compound	space group	functional	result
blue gold (In₂Au)	-	DFT-r2SCAN	average DOS within approximately ±0.2 eV of the Fermi level 0.331 states/eV per atom; average Fermi velocity 12.09 10⁵ m/s
TiKPBr₂	P6̄m2, no. 187	DFT-PBEsol	average DOS within approximately ±0.2 eV of the Fermi level 0.263 states/eV per atom; Hill shear modulus 8.36 GPa; Young's modulus (Voigt–Reuss–Hill average) 23.47 GPa; elastic constant C11 54.61 GPa; elastic constant C12 53.23 GPa; elastic constant C13 17.97 GPa
Sn₂Cu₅Pd	Pm, no. 6	AM05	average DOS within approximately ±0.2 eV of the Fermi level 0.308 states/eV per atom
SrFeCO2	P4/mmm	r2SCAN+rVV10	average DOS within approximately ±0.2 eV of the Fermi level 0.226 states/eV per atom; spin polarization P close to the Fermi level 15.44 %; largest local spin magnetic moment μ_spin 2.883 μB